Simulation summary

Within DFT (r2SCAN), Al4PAs2Sb in P-4m2, No. 115 is found to have an electron band mass of 0.31 m_0.
LuNaK2F6 in I4/m, No. 87 was studied in r²SCAN+SOC, where its E_form equals -3.56 eV/atom.
InSnF5 in Immm (+1.5% biaxial strain in the (001) plane) was studied in DFT-PBEsol (remark: without LO-TO splitting), where its highest-frequency Γ mode without LO–TO splitting equals 554 cm^-1.
Within rSCAN, SnNiRhCd in F-43m, No. 216 is found to have an electronic DOS in a window of about ±0.2 eV centered on the Fermi energy of 0.624 states/eV per atom and a mean Fermi velocity ⟨vF⟩ of 5.489 10⁵ m/s.